Q: What does transition-state theory with Eckart tunneling on ωB97M-V//ωB97X-D3(BJ) give for B(CH<sub>3</sub>)<sub>3</sub> + HI → BI(CH<sub>3</sub>)<sub>2</sub> + CH<sub>4</sub> (gas-phase protonolysis) (remark: this method missed its lab check on rates)?
A: The high-pressure-limit log₁₀(reaction efficiency per collision) at 100 °C is -14.9, the high-pressure-limit log₁₀(reaction efficiency per collision) at 200 °C is -12.6, the high-pressure-limit log₁₀(reaction efficiency per collision) at 300 °C is -11.1 and the high-pressure-limit log₁₀(reaction efficiency per collision) at 400 °C is -10.0.

Task: estimate the r2SCAN molecular dynamics result for one impact of a neutral 50 eV Ne atom on bare monoclinic HfO2(-111) (incident along the normal, on a line that passes 0.80 Å from O 1.2 Å below the top and 1.59 Å from Hf 1.2 Å below the top, slab at 0 K) (remark: one trajectory, not a mean).
Answer: largest depth attained by Ne along the inward normal from the uppermost host atom (negative above it) 3.45 angstrom, closest-approach distance r<sub>min</sub> of the projectile to any hafnium atom 1.58 angstrom, closest-approach distance r<sub>min</sub> of the projectile to any oxygen atom 1.27 angstrom, max. recoil energy (target O atoms) 18.07 eV and max. recoil energy (target Hf atoms) 1.54 eV